First-principles data

Calculations on a H<sub>i</sub> center in CoCuBe<sub>2</sub> in P4/mmm with DFT (r2SCAN) yield a change in total cell magnetisation on addition of one hydrogen atom of 0.00 μ_B.
With DFT (r2SCAN), we obtain for interstitial H in BaPd in Cmcm a change in total cell magnetisation on addition of one hydrogen atom of 0.00 μ_B.
Calculations on a H<sub>i</sub> center in Nb<sub>6</sub>SbTe in Pm-3 with DFT (r2SCAN) yield a change in total cell magnetisation on addition of one hydrogen atom of 0.00 μ_B.
Calculations on a H<sub>i</sub> center in TiRhAs in Pnma with DFT (r2SCAN) yield a change in total cell magnetisation on addition of one hydrogen atom of 0.00 μ_B.